Simulation summary

Task: estimate the PBEsol+DMFT result for a vanadium-for-Mg substitution in rock-salt magnesium selenide (substituted fraction x = 1/16).
Answer: largest paramagnetic-state d-shell local moment at long times 2.991 Bohr magnetons and largest instantaneous d-shell moment m<sub>inst</sub> 3.090 Bohr magnetons

Q: What does PBEsol+DMFT give for a Sn<sub>In</sub> center in TaCo<sub>2</sub>In (Fm-3m, #225) (12.5% Sn-doped)?
A: The largest paramagnetic-state d-shell local moment at long times is 0.578 Bohr magnetons and the largest instantaneous d-shell moment m<sub>inst</sub> is 1.484 Bohr magnetons.

Task: estimate the PBEsol+DMFT result for a vanadium-for-Cr substitution in CrWN<sub>2</sub> (Cm, #8) (substituted fraction x = 1/8).
Answer: largest paramagnetic-state d-shell local moment at long times 2.514 Bohr magnetons and largest instantaneous d-shell moment m<sub>inst</sub> 2.867 Bohr magnetons

Q: What does PBEsol+DMFT give for FeRh<sub>4</sub>ZnSn<sub>2</sub> (P4/mmm, #123)?
A: The largest paramagnetic-state d-shell local moment at long times is 2.899 Bohr magnetons and the largest instantaneous d-shell moment m<sub>inst</sub> is 3.024 Bohr magnetons.